At the VASP (PBEsol, Makov-Payne) level, the N–Nb pair (3-fold coordinated N) in 6-nm-thick HfO2 on top of 3.5-nm-thick SiO2 shows a memory window of 2.07 V.